First-principles data

Calculations on a neutral Si-on-C antisite defect (next to 1 Si and 3 Ti) in TiSiC₂ (space group R3m) ((0001) biaxial strain ε = -1% (indexed on the ordered crystal's axes), 64 atoms per cell, elemental reference states) with PET-MAD-S 1.6 (machine-learned potential) yield a formation energy of 4.4 eV.